cristobalite O2Si (P4_12_12) by HSE06@PBE => theoretical widest gap near the Fermi level 7.572 eV, theoretical gap between filled and empty levels 7.572 eV [experimental value: O2Si (phase not stated): band gap 9.0 eV (300 K)]
ordered Hf0.5Ti0.5N (P4/mmm), zirconium substitutional on titanium, dopant: Zr, 12.5% by GGA-PBEsol => density of states within about 0.4 eV of the Fermi level 0.373 states/eV per atom
Co3Cu (Pm-3m) by GGA-PBE => energy of formation 0.12 eV per atom
orthorhombic N2SiZn (Pna2_1), (100) face, slab thickness = 13.1 Å by GGA-PBE => ionization potential 5.53 eV